First-principles data

r2SCAN run on delafossite ScAgO₂ (R3̄m), (112̄0) surface, 6.4 Å film finished: surface energy per unit area = 1.12 J/m²
PBEsol run on TlAuI₆ (C2/m) finished: volume per atom = 38.3 Å³ per atom
MS2 run on In₃GaP₂Sb₂ (Amm2) finished: volume per atom = 28.5 Å³ per atom
PBEsol run on Mg4ZnSe5 (I-4m2) finished: volume per atom = 25.4 Å³ per atom
HSE06 run on LiCrBr4, sheet finished: ionization energy = 7.25 eV
PET-OMat-S (machine-learned potential) run on Ta₂Nb₂SeS₁₁ (Pm) (remark: doubtful: it includes the strain energy of another functional's geometry) finished: E_form = -0.76 eV/atom
rMGGAC run on GaAlSe₃ (Cmc2₁) finished: mh* (harmonic average over directions) = 0.779 m_0
TM run on PdSnSe3, sheet finished: work function = 5.10 eV
HSE06 run on Ba₂Ir₂SnSi (P4mm), neutral Ba vacancy defect (next to 4 Ir and 4 Sn), 24-atom cell, from the pure elements (remark: doubtful: it includes the strain energy of another functional's geometry) finished: defect formation energy = 1.17 eV
PET-OMat-S (machine-learned potential) run on V₅Mn₆Ge (Cmmm) (remark: without LO-TO splitting) finished: top zone-centre optical mode = 348 cm⁻¹
HSE06 run on VCoNi₃Si₇ (Amm2) finished: D(E) averaged from about 0.4 eV below to about 0.4 eV above EF = 0.225 states/eV per atom
PBEsol run on Sr₄SbTe₂Cl (I4/mmm) finished: elastic stiffness constant C13 = 10.74 GPa, elastic stiffness constant C33 = 61.66 GPa, elastic stiffness constant C44 = 13.64 GPa, νH = 0.245, polycrystalline longitudinal elastic wave velocity vl = 3.602 km s⁻¹, polycrystalline shear wave velocity = 2.093 km s⁻¹